Simulation summary

r2SCAN gives zincblende MgTe (+2.4% biaxial strain parallel to (001)) a calculated density of 3.690 g/cc, an avg. NN distance r_NN of 2.813 angstrom, a smallest first-neighbour distance of magnesium of 2.813 angstrom, a longest Mg–neighbour distance in the first coordination sphere of 2.813 angstrom and an out-of-plane strain normal to (001) of -3.370 %. Experimentally, unstrained MgTe (phase not stated) has a density of 3.86 g/cm³ (hexagonal).

r2SCAN gives tetragonal Cd4Au (I4/mmm) a calculated density of 10.39 g/cc, an avg. NN distance r_NN of 2.873 angstrom, a cell parameter a of 3.753 angstrom, a c lattice constant of 14.68 angstrom and an average distance from the Cd site to its 12 nearest neighbors of 3.142 angstrom.

r2SCAN predicts that cubic RuLa (Pm-3m) has a calculated density of 8.915 g/cc, an avg. NN distance r_NN of 3.074 angstrom, a cell parameter a of 3.549 angstrom and an average distance from the La site to its 8 nearest neighbors of 3.074 angstrom.

r2SCAN predicts that tetragonal NiAlP (P4/nmm) has a calculated density of 4.945 g/cc, an avg. NN distance r_NN of 2.353 angstrom, a cell parameter a of 3.851 angstrom, a c lattice constant of 5.282 angstrom and an average distance from the Al site to its 9 nearest neighbors of 2.576 angstrom.

HSE06+D3 gives hexagonal N (P63/mmc) a calculated density of 1.075 g/cc, an avg. NN distance r_NN of 1.102 angstrom and a d_min(N–any atom) of 1.102 angstrom. In the lab, it shows a density of 0.995 g/cm³ (β, hexagonal, X-ray).

PBEsol gives Zn2Sn2S3Se (Cm) a calculated density of 5.094 g/cc, an avg. NN distance r_NN of 2.411 angstrom, a cell parameter a of 14.89 angstrom, a length of lattice vector b of 3.828 angstrom, a c lattice constant of 6.290 angstrom and an angle between the a and c axes of the conventional cell of 98.89 °.

r2SCAN predicts that VZn3 (P63/mmc) has a calculated density of 7.451 g/cc, an avg. NN distance r_NN of 2.671 angstrom, a cell parameter a of 5.409 angstrom, a c lattice constant of 4.346 angstrom and a d_min(Zn–any atom) of 2.671 angstrom.

r2SCAN gives tetragonal Zn2HgCaTe4 (I-4) a calculated density of 5.418 g/cc, an avg. NN distance r_NN of 2.731 angstrom, a cell parameter a of 6.566 angstrom, a c lattice constant of 12.54 angstrom and an average distance from the Ca site to its 4 nearest neighbors of 3.032 angstrom.

PBEsol gives tetragonal LiRbSe (P4/nmm) a calculated density of 3.660 g/cc, an avg. NN distance r_NN of 2.907 angstrom, a cell parameter a of 4.570 angstrom, a c lattice constant of 7.444 angstrom and an average distance from the Rb site to its 9 nearest neighbors of 3.435 angstrom.

r2SCAN gives InGa4N4Sb (Cm) a calculated density of 6.446 g/cc, an avg. NN distance r_NN of 2.041 angstrom, a cell parameter a of 11.71 angstrom, a length of lattice vector b of 3.388 angstrom, a c lattice constant of 8.654 angstrom and an angle between the a and c axes of the conventional cell of 120.9 °.

PBEsol gives orthorhombic InMn2C2 (Cmmm) (remark: not the ground state) a calculated density of 7.416 g/cc, an avg. NN distance r_NN of 2.013 angstrom, a cell parameter a of 2.615 angstrom, a length of lattice vector b of 14.30 angstrom, a c lattice constant of 2.978 angstrom and an average distance from the C site to its 2 nearest neighbors of 1.526 angstrom.

HSE06 gives CaSnPbTe3 (Imm2) a calculated density of 6.220 g/cc, an avg. NN distance r_NN of 3.194 angstrom, a mean bond length at the Pb site for 6-fold coordination of 3.244 angstrom and a mean bond length at the Sn site for 6-fold coordination of 3.204 angstrom.